Simulation summary

Q: What does vdW-DF2 give for VFe₂Pt₂ (#12) (remark: doubtful)?
A: The N(E) within ~0.4 eV of E_F is 1.132 states/eV per atom, the electron spin polarization in an energy window around E_F is -21.22 % and the maximum local spin moment is 2.330 Bohr magnetons.

Q: What does r2SCAN+rVV10 give for a sheet of CrSCl (two layers, turned 180°, Cl over Cl) (remark: doubtful)?
A: The electron affinity χ is 5.63 eV.

Task: estimate the HSE06 result for NaCuMnTeSe (#156) (2/2 superlattice).
Answer: net magnetization 1.00 Bohr magnetons per atom

Task: estimate the PET-MAD-S 1.6 (machine-learned potential) result for Hf₃Zr₃Ge₂N (#157) (1/1 superlattice).
Answer: Θ_D (elastic) 285.4 K

Task: estimate the QSGW result for ZrTiGe₂O₈ (#119) (1/1 superlattice).
Answer: theoretical bandgap 5.78 eV

Task: estimate the PET-MAD-S 1.6 (machine-learned potential) result for La₂Y₂GePTe₂ (#35) (2/2 superlattice).
Answer: formation enthalpy -1.54 eV/atom

Q: What does HSE06 give for Pt₂AuZn (#123)?
A: The theoretical bandgap is 0.00 eV.

Task: estimate the SG4 result for W4Ir2PtAg (Pmm2).
Answer: N(E) within ~0.4 eV of E_F 0.533 states/eV per atom

Task: estimate the PBEsol result for Fe₃Pd₄Ni (#139).
Answer: G_Hill 88.41 GPa, VRH-averaged elastic modulus E 230.9 GPa, stiffness matrix element C11 268.6 GPa, stiffness matrix element C12 166.3 GPa, stiffness matrix element C13 159.0 GPa and stiffness matrix element C33 281.2 GPa

Q: What does optPBE-vdW give for Zn₂VS₄ (#82)?
A: The net magnetization is 0.14 Bohr magnetons per atom.

Task: estimate the PBEsol result for Cd₄SSeTe₂ (#82).
Answer: mean atomic volume 29.8 Å³/atom

Task: estimate the r2SCAN+D3(BJ) result for ZrPtSSe₃ (#8).
Answer: avg. distance from Zr to its 6 NNs 2.645 Å

Task: estimate the PBEsol result for BaSrZn4Bi4 (Pmmn) (2 + 2 superlattice).
Answer: mean atomic volume 26.9 Å³/atom

Task: estimate the PBEsol result for Ta₄MoWFe₂ (#123) (2/2 superlattice).
Answer: mean atomic volume 15.2 Å³/atom

Q: What does rev-vdW-DF2 give for ordered SnSe₀.₅S₀.₅ (#2) (2/2 superlattice)?
A: The mean atomic volume is 25.6 Å³/atom.

Q: What does PET-MAD-S 1.6 (machine-learned potential) give for HfV₂P (#63)?
A: The G_Hill is 100.5 GPa, the VRH-averaged elastic modulus E is 250.9 GPa, the Poisson's ratio (Voigt–Reuss–Hill average) is 0.249, the isotropic aggregate V_P is 5.866 km/s, the transverse sound velocity v_t of the polycrystalline aggregate is 3.393 km/s and the Θ_D (elastic) is 456.6 K.

Q: What does PBEsol+DMFT give for MnNiAl₂ (#123)?
A: The maximum dynamically screened moment of a d shell in the paramagnetic state is 2.177 Bohr magnetons and the instantaneous d-shell moment (maximum over sites) is 2.701 Bohr magnetons.

Q: What does PBEsol give for TiN (P-62m)?
A: The formation enthalpy is -1.48 eV/atom.
In the lab, TiN (face-centred cubic, Fm-3m) shows a formation enthalpy of -80.5 kcal/mol.

Task: estimate the SevenNet-0 (machine-learned potential) result for ZrCrV₄C₂ (#12) (2/2 superlattice).
Answer: G_Hill 53.76 GPa, VRH-averaged elastic modulus E 148.1 GPa, Poisson's ratio (Voigt–Reuss–Hill average) 0.378, isotropic aggregate V_P 6.440 km/s, transverse sound velocity v_t of the polycrystalline aggregate 2.856 km/s and Θ_D (elastic) 422.9 K

Task: estimate the r2SCAN result for ordered Nb₂Se₁.₅S₁.₅ (#2) (2/2 superlattice).
Answer: mean atomic volume 19.5 Å³/atom

Task: estimate the mBEEF result for MnCoPtGa (#216).
Answer: net magnetization 1.28 Bohr magnetons per atom

Task: estimate the r2SCAN result for Ti2Ni3CuGa2 (P3m1).
Answer: mean atomic volume 13.2 Å³/atom

Q: What does PET-OMat-S+D3(BJ) (machine-learned potential) give for Cs2AuCuSe2 (C2/m)?
A: The formation enthalpy is -0.68 eV/atom.

Q: What does WC give for PtCoO₂ delafossite (remark: doubtful: it includes the strain energy of another functional's geometry)?
A: The formation enthalpy is -0.90 eV/atom.

Task: estimate the PBEsol result for RaN₂ (#15).
Answer: N(E) within ~0.4 eV of E_F 0.558 states/eV per atom

Q: What does LDA give for Nb₂CoIrSi₂ (#115) (1/1 superlattice)?
A: The K_0 is 222 GPa.

Task: estimate the PET-OMat-S (machine-learned potential) result for NiPtZn₆ (#123) (1/1 superlattice).
Answer: G_Hill 39.96 GPa, VRH-averaged elastic modulus E 107.8 GPa and Poisson's ratio (Voigt–Reuss–Hill average) 0.349

Q: What does mBEEF give for MnIr₂Co (#123)?
A: The net magnetization is 1.15 Bohr magnetons per atom.

Q: What does r2SCAN give for Zn₂Si (#225)?
A: The N(E) within ~0.4 eV of E_F is 0.199 states/eV per atom, the G_Hill is 31.21 GPa, the VRH-averaged elastic modulus E is 83.17 GPa, the stiffness matrix element C11 is 111.3 GPa, the stiffness matrix element C12 is 68.34 GPa and the stiffness matrix element C44 is 40.09 GPa.

Q: What does HSE06 give for MgNbFeCo (P4/nmm) (1 + 1 superlattice)?
A: The theoretical bandgap is 0.00 eV.

Task: estimate the r2SCAN result for LiNbO3-type zinc metagermanate (#161).
Answer: theoretical bandgap 2.38 eV

Task: estimate the HSE06+D3(BJ) result for Zr₂Ta₂SeSTe₆ (#156) (1/1 superlattice).
Answer: N(E) within ~0.4 eV of E_F 0.347 states/eV per atom